Calculated properties

## polar o-phase (Pca21) Hf₀.₅Zr₀.₅O₂ (001) film with 3 layers of metal ions and vacuum on both sides, polar axis c, Hf and Zr in alternate planes, 1×2 cell, with 1 × (O²⁻ added on the positive face and O²⁻ taken off on the negative face) per 53 Å² cell
r²SCAN+rVV10 results
remark: not checked against measurements; it may have no barrier to the lower form; only metastable
average bond distance in metal layer 1 counting from the positively polarised surface: 2.045 angstrom
average bond distance in metal layer 2 counting from the positively polarised surface: 2.127 angstrom
average bond distance in metal layer 3 counting from the positively polarised surface: 2.074 angstrom